Task: estimate the r²SCAN result for H_i migration along the (11-21) twin boundary of WC-structure TaN (remark: not checked against measurements).
Answer: energy barrier to migration along [1-100] 1.03 eV, energy barrier to migration along [11-2-6] 1.03 eV, lowest-direction migration energy relative to bulk -1.11 eV and migration barrier in the easiest direction minus the bulk's, plus the segregation energy -1.27 eV

Task: estimate the PBEsol on r²SCAN geometries result for vacancy-mediated Rh diffusion in Ru<sub>2</sub>Al<sub>3</sub> (space group I4/mmm) (on Ru's site, paired with a vacancy of Ru) (remark: not checked against measurements; an upper bound; activation energies built on it missed their lab check).
Answer: migration energy in the (001) plane 3.22 eV, upper bound on the migration barrier for three-dimensional diffusion 6.72 eV and highest transition-state energy among the impurity hops, referenced to the ground-state impurity–vacancy complex 3.01 eV